Crystal  Symmetry  System  Theory  Remark  Result
Ti4Ir2Co  R-3m  (0001) surface, 13.8 Å film  r2SCAN  -  density of electronic states g(E) within roughly 0.2 eV on either side of the Fermi level 0.595 states/eV per atom; spin polarisation of the electronic states near the Fermi level 36.30 %; maximum atom-resolved spin moment 1.507 μB
Zn4AgPd5  P4/mmm  (101) facet, thickness t = 11.4 Å  SG4  -  density of electronic states g(E) within roughly 0.2 eV on either side of the Fermi level 0.304 states/eV per atom
Ti5Se4  I4/m  (110) facet, thickness t = 13.6 Å  PBEsol  -  density of electronic states g(E) within roughly 0.2 eV on either side of the Fermi level 0.655 states/eV per atom
YB  Cmcm  (100) facet, thickness t = 8.8 Å  optB86b-vdW  -  density of electronic states g(E) within roughly 0.2 eV on either side of the Fermi level 0.698 states/eV per atom
NiMnN2  I-42d  (110) facet, thickness t = 4.5 Å  HSE06  -  density of electronic states g(E) within roughly 0.2 eV on either side of the Fermi level 0.394 states/eV per atom
CoRu2  P-6m2  (11-20) facet, thickness t = 4.0 Å  r2SCAN  -  density of electronic states g(E) within roughly 0.2 eV on either side of the Fermi level 1.032 states/eV per atom; spin polarisation of the electronic states near the Fermi level -9.85 %; maximum atom-resolved spin moment 2.140 μB
MgLaYAg  P4mm  (110) surface, 5.3 Å film  r2SCAN  -  density of electronic states g(E) within roughly 0.2 eV on either side of the Fermi level 0.857 states/eV per atom
CuCaAs  P-6m2  (11-20) facet, thickness t = 10.2 Å  PBEsol  -  density of electronic states g(E) within roughly 0.2 eV on either side of the Fermi level 0.230 states/eV per atom
MoWTa2C4  P3m1  (11-20) facet, thickness t = 7.4 Å  optB88-vdW  -  density of electronic states g(E) within roughly 0.2 eV on either side of the Fermi level 0.538 states/eV per atom
Ir5WV4  P4/mmm  (110) facet, thickness t = 3.9 Å  HISS  doubtful  density of electronic states g(E) within roughly 0.2 eV on either side of the Fermi level 0.675 states/eV per atom
AuPt2Fe  R-3m  -  HSE12s  doubtful: the run may have ended in a false, metastable or unconverged electronic or spin state  density of electronic states g(E) within roughly 0.2 eV on either side of the Fermi level 0.476 states/eV per atom; spin polarisation of the electronic states near the Fermi level -46.34 %; maximum atom-resolved spin moment 3.738 μB
Pt2Hf3Mg  Pmc2_1  (010) facet, thickness t = 8.0 Å  MS1  -  density of electronic states g(E) within roughly 0.2 eV on either side of the Fermi level 0.920 states/eV per atom